FeNiCdZn (Pmm2); PBE; lattice constant a: 2.754 Å; lattice constant b: 4.373 Å; lattice constant c: 4.779 Å; density: 8.434 g/cm³; mean distance to the nearest neighbour: 2.627 Å; shortest distance from Ni to its first shell of neighbours: 2.560 Å
W2Se3Te (Cm); optB88-vdW; volume: 23.0 Å³/atom
Pt5AgCu3Al3 (P2/m), -2% biaxial strain parallel to (100); RPBE; density of states within about 0.4 eV of the Fermi level: 0.216 states/eV per atom
WMoCo6 (P-6m2), -1% uniaxial strain along [11-20]; MACE-MPA-0 (machine-learned potential); energy relative to the unstrained cell: 1.431 meV/atom; uniaxial stress, positive in tension: -4.003 GPa
CrF2 (P21/c), -1.2% biaxial strain parallel to (100); CHGNet 0.3.0+D3(BJ) (machine-learned potential); lowest optical phonon at the zone centre (negative if imaginary): 98.69 cm⁻¹
In2AlP2As (Imm2); PBE; hole mass (harmonic mean over directions): 0.160 m_e
Ti3Se5S, two-dimensional crystal; r2SCAN; theoretical band gap: 0.00 eV
SnGeSe4 (Cmmm); PBE+D3(BJ) (remark: doubtful: it includes the strain energy of another functional's geometry); formation energy: -0.04 eV/atom